{"compound": "the gas-phase silylation TaF5 + Si2Cl6 → Ta(SiCl3)F4 + SiCl3F", "method": "transition-state theory with Eckart tunneling on ωB97M-V//ωB97X-D3(BJ)", "remark": "not checked against measurements", "log10(k∞/k_coll) at 100 °C": -22.9, "log10(k∞/k_coll) at 200 °C": -19.3, "log10(k∞/k_coll) at 300 °C": -16.9, "log10(k∞/k_coll) at 400 °C": -15.2}
{"compound": "a-In-Ga-Zn-O (In:Ga:Zn = 3:1:1) containing an H_i defect", "system": "168-atom sample no. 8", "method": "HISS", "remark": "a learned potential made the glass; not checked against measurements", "Ec − E(+1/-1) between the ground-state sites of the two charge states (q = -1: hydride only) [eV]": -0.89}
{"compound": "Na + Ca system (two neutral atoms in free space)", "system": "lowest electronic state found, relative to the separate atoms", "method": "scalar-relativistic PBE0", "remark": "not checked against measurements", "interatomic potential at 0.4 Å [eV]": 1037.1, "interatomic potential at 0.45 Å [eV]": 761.9, "interatomic potential at 0.5 Å [eV]": 557.9, "interatomic potential at 0.6 Å [eV]": 315.0, "interatomic potential at 0.7 Å [eV]": 192.5, "interatomic potential at 0.8 Å [eV]": 126.2}
{"compound": "4H-SiC", "space_group": "P63mc", "system": "Ga migration by the vacancy mechanism, path: the lowest for long-range travel within one plane, on Si's site, paired with a vacancy of Si, charge -1", "method": "r²SCAN", "remark": "a rival form or path lies close; the pair may not be bound; not checked against measurements", "migration volume ΔVm = ∂Em/∂P [Å^3]": 10.8}